Computed values

Calculations on VCu3 in P63/mmc with MACE-MPA-0 (machine-learned potential) (remark: not the ground state) yield an average volume per atom of 13 Å³/atom.
With DFT-HSE06, we obtain for YPo in Fm-3m a density of states within about 0.2 eV of the Fermi energy of 0.517 states/eV per atom and an average Fermi velocity of 9.055 10⁵ m/s.